DFT results

iron monoaluminide (FeAl) [Pm-3m], [110] tensile deformation with full transverse and shear relaxation by PBEsol (remark: past the first instability in r2SCAN) => true tensile stress at 7.5% strain 19.5 GPa, true tensile stress at 10% strain 24.3 GPa, true tensile stress at 12.5% strain 28.3 GPa, true tensile stress at 15% strain 31.6 GPa, true tensile stress at 17.5% strain 34.2 GPa, true tensile stress at 20% strain 36.1 GPa
ruthenium (Ru) [P6₃/mmc], ordered alloy formed by replacing 1 out of every 16 Ru atoms with Ga, charge-neutral Ru₁₅Ga cell with P-6m2 symmetry, under [0001] uniaxial tensile stress, remaining stresses zero by RPBE => true tensile stress at 1% strain 4.23 GPa, true tensile stress at 2.5% strain 10.1 GPa, true tensile stress at 5% strain 18.5 GPa, true tensile stress at 7.5% strain 24.8 GPa, true tensile stress at 10% strain 28.1 GPa, true tensile stress at 12.5% strain 28.5 GPa
nickel monoaluminide (NiAl) [Pm-3m], uniaxial tension along [100] superimposed on a constant hydrostatic tensile stress of 2 GPa, other stress components relaxed, stress and strain relative to the hydrostatic state by RPBE (remark: past the first instability in r2SCAN) => true tensile stress at 40% strain 26.1 GPa, true tensile stress at 42.5% strain 28.1 GPa, true tensile stress at 45% strain 29.8 GPa, true tensile stress at 47.5% strain 31.2 GPa, true tensile stress at 50% strain 32.3 GPa, true tensile stress at 52.5% strain 33.1 GPa
zirconium nitride (ZrN) [Fm-3m], [111] tensile deformation with full transverse and shear relaxation by r2SCAN (remark: past the first instability in r2SCAN) => true tensile stress at 20% strain 61.4 GPa, true tensile stress at 22.5% strain 67.5 GPa, true tensile stress at 25% strain 73.1 GPa, true tensile stress at 27.5% strain 78.1 GPa, true tensile stress at 30% strain 82.5 GPa, true tensile stress at 32.5% strain 86.3 GPa
titanium trialuminide (TiAl₃) [I4/mmm], D0₂₂, uniaxial tension along [100], other stresses relaxed by RPBE => true tensile stress at 1% strain 1.49 GPa, true tensile stress at 2.5% strain 3.68 GPa, true tensile stress at 5% strain 7.25 GPa, true tensile stress at 7.5% strain 10.6 GPa, true tensile stress at 10% strain 13.6 GPa, true tensile stress at 12.5% strain 15.9 GPa
SnO [P4/nmm], litharge structure, in tension along [001], other stresses relaxed by rev-vdW-DF2 => true tensile stress at 10% strain 1.55 GPa, true tensile stress at 12.5% strain 1.66 GPa, true tensile stress at 15% strain 1.67 GPa, true tensile stress at 17.5% strain 1.66 GPa, true tensile stress at 20% strain 1.63 GPa
tungsten (W) [Im-3m], ordered alloy formed by replacing 1 out of every 16 W atoms with Ru, charge-neutral W₁₅Ru cell with Pm-3m symmetry, uniaxial tensile loading along [100], all other stress components relaxed to zero by PBEsol => true tensile stress at 13.8% strain 25.4 GPa, true tensile stress at 15% strain 24.3 GPa
ruthenium monosilicide (RuSi) [Pm-3m], uniaxial deformation normal to the (100) planes, Poisson effect suppressed by RPBE => true tensile stress at 1.2% strain 5.50 GPa, true tensile stress at 3% strain 12.9 GPa, true tensile stress at 6% strain 23.1 GPa, true tensile stress at 9% strain 30.2 GPa
phosphorus (P) [Cmce], A17 type, a < c < b, [010] tensile loading with all other stress components relaxed by r2SCAN+rVV10 (remark: past the first instability in r2SCAN+rVV10) => true tensile stress at 7.5% strain 1.95 GPa, true tensile stress at 10% strain 2.13 GPa, true tensile stress at 12.5% strain 2.14 GPa, true tensile stress at 15% strain 2.06 GPa
In2O3 [Ia-3], bixbyite-type structure, in tension along [111], other stresses relaxed by PBEsol => true tensile stress at 1% strain 1.59 GPa, true tensile stress at 2.5% strain 3.93 GPa, true tensile stress at 5% strain 7.48 GPa, true tensile stress at 7.5% strain 10.5 GPa, true tensile stress at 10% strain 12.8 GPa, true tensile stress at 12.5% strain 13.9 GPa
boron arsenide (BAs) [F-43m], uniaxial deformation normal to the (100) planes, Poisson effect suppressed by RPBE => true tensile stress at 18% strain 35.6 GPa, true tensile stress at 21% strain 39.3 GPa, true tensile stress at 24% strain 42.0 GPa, true tensile stress at 27% strain 43.8 GPa, true tensile stress at 30% strain 44.6 GPa, true tensile stress at 33% strain 44.8 GPa
molybdenum (Mo) [Im-3m], ordered alloy formed by replacing 1 out of every 16 Mo atoms with Se, charge-neutral Mo₁₅Se cell with Pm-3m symmetry, uniaxial tensile loading along [100], all other stress components relaxed to zero by PBEsol => true tensile stress at 1% strain 3.01 GPa, true tensile stress at 2.5% strain 7.21 GPa, true tensile stress at 5% strain 13.5 GPa, true tensile stress at 7.5% strain 18.7 GPa, true tensile stress at 10% strain 22.6 GPa, true tensile stress at 12.5% strain 24.3 GPa
nickel disilicide (NiSi₂) [Fm-3m], CaF2-type, under uniaxial tensile stress along [100] by PBEsol => true tensile stress at 1% strain 0.75 GPa, true tensile stress at 2.5% strain 1.98 GPa, true tensile stress at 5% strain 4.41 GPa, true tensile stress at 7.5% strain 6.87 GPa, true tensile stress at 10% strain 9.32 GPa, true tensile stress at 12.5% strain 11.6 GPa
indium phosphide (InP) [F-43m], ordered alloy formed by replacing 1 out of every 8 P atoms with S, charge-neutral In₈P₇S cell with F-43m symmetry, under [111] uniaxial tensile stress, remaining stresses zero by RPBE => true tensile stress at 12.5% strain 6.69 GPa, true tensile stress at 15% strain 6.56 GPa
silicon (Si) [P6₃/mmc], hexagonal-diamond structure, in tension along [0001], other stresses relaxed by PBEsol => true tensile stress at 1% strain 1.96 GPa, true tensile stress at 2.5% strain 4.77 GPa, true tensile stress at 5% strain 9.08 GPa, true tensile stress at 7.5% strain 12.9 GPa, true tensile stress at 10% strain 16.0 GPa, true tensile stress at 12.5% strain 18.4 GPa
Fe [Im-3m], in tension along [110], other stresses relaxed by r2SCAN (remark: functionals differ widely for this metal) => true tensile stress at 1% strain 1.91 GPa, true tensile stress at 2.5% strain 4.63 GPa, true tensile stress at 5% strain 7.81 GPa, true tensile stress at 7.5% strain 12.1 GPa, true tensile stress at 10% strain 16.9 GPa, true tensile stress at 12.5% strain 21.4 GPa
vanadium aluminum carbide (V₂AlC) [P6₃/mmc], MAX-phase structure under uniaxial tensile stress along [0001], lateral and shear stresses relaxed to zero by RPBE => true tensile stress at 15% strain 28.0 GPa, true tensile stress at 17.5% strain 29.4 GPa, true tensile stress at 20% strain 29.8 GPa, true tensile stress at 22.5% strain 29.2 GPa, true tensile stress at 25% strain 28.1 GPa
lithium fluoride (LiF) [Fm-3m], [110] tensile deformation with full transverse and shear relaxation by PBEsol (remark: past the first instability in r2SCAN) => true tensile stress at 15% strain 11.4 GPa, true tensile stress at 17.5% strain 12.1 GPa, true tensile stress at 20% strain 12.6 GPa, true tensile stress at 22.5% strain 12.9 GPa, true tensile stress at 25% strain 13.0 GPa, true tensile stress at 27.5% strain 13.0 GPa
tantalum disilicide (TaSi₂) [P6₂22], C40-type, [2-1-10] tensile loading, transverse and shear stresses relaxed by RPBE => true tensile stress at 15% strain 26.0 GPa, true tensile stress at 17.5% strain 26.6 GPa, true tensile stress at 20% strain 26.4 GPa, true tensile stress at 22.5% strain 25.7 GPa
gallium oxide (Ga₂O₃) [R-3c], corundum-type, [2-1-10] tensile loading, remaining stresses kept at zero by PBEsol => true tensile stress at 1% strain 2.78 GPa, true tensile stress at 2.5% strain 6.90 GPa, true tensile stress at 5% strain 13.3 GPa, true tensile stress at 7.5% strain 18.8 GPa, true tensile stress at 10% strain 22.9 GPa
nickel (Ni) [Fm-3m], [100] tensile deformation with full transverse and shear relaxation by PBEsol (remark: past the first instability in PBEsol) => true tensile stress at 30% strain 39.9 GPa, true tensile stress at 32.5% strain 40.7 GPa, true tensile stress at 35% strain 41.1 GPa, true tensile stress at 37.5% strain 41.2 GPa, true tensile stress at 40% strain 41.1 GPa, true tensile stress at 42.5% strain 40.7 GPa
CeO2 [Fm-3m], fluorite-type structure, in tension along [100], other stresses relaxed by PBEsol (remark: past the first instability in r2SCAN) => true tensile stress at 37.5% strain 73.3 GPa, true tensile stress at 40% strain 74.7 GPa, true tensile stress at 42.5% strain 75.7 GPa, true tensile stress at 45% strain 76.2 GPa, true tensile stress at 47.5% strain 76.4 GPa, true tensile stress at 50% strain 76.2 GPa
tungsten carbide (WC) [P-6m2], WC prototype, uniaxial deformation normal to the (11-20) plane, zero transverse strain by RPBE => true tensile stress at 1.2% strain 7.78 GPa, true tensile stress at 3% strain 18.3 GPa, true tensile stress at 6% strain 32.9 GPa, true tensile stress at 9% strain 44.5 GPa, true tensile stress at 12% strain 53.6 GPa, true tensile stress at 15% strain 60.3 GPa
iridium oxide (IrO₂) [P4₂/mnm], rutile type, tensile loading in the [001] direction, transverse and shear stresses relaxed by RPBE => true tensile stress at 1% strain 4.55 GPa, true tensile stress at 2.5% strain 11.5 GPa, true tensile stress at 5% strain 22.7 GPa, true tensile stress at 7.5% strain 33.1 GPa, true tensile stress at 10% strain 41.8 GPa, true tensile stress at 12.5% strain 46.6 GPa